Simulation summary

Within PBEsol on HSE06 geometries, Ca on Al's site in alpha-Al2O3 (R-3c) (charge 0, spin 1/2, about C1 symmetry, nucleus: Al with 6 O at 1.80 to 2.03 Å, 1.96 Å from the atom with the most spin) (remark: the isotropic part lacks core polarization) is found to have an isotropic component of the aluminum-27 hyperfine interaction of -11.4 MHz and a ²⁷Al dipolar hyperfine coupling b (A∥ = a_iso + 2b) of -0.56 MHz. Within PBEsol on HSE06 geometries, the germanium-vacancy pair (Ge_Al–V_N) in wurtzite aluminum nitride (P6_3mc) (charge -3, spin 1/2, about Cs symmetry, nucleus: Al with 3 N at 1.91 to 1.92 Å and 1 Ge at 2.37 Å, 2.37 Å from the atom with the most spin) (remark: the isotropic part lacks core polarization) is found to have an isotropic component of the aluminum-27 hyperfine interaction of -12.2 MHz and a ²⁷Al dipolar hyperfine coupling b (A∥ = a_iso + 2b) of 1.20 MHz.